Computed values

According to LDA, trigonal Pt₂Hf₂SSe₇ [No. 156] has a DOS within ~0.4 eV of EF of 0.150 states/eV per atom.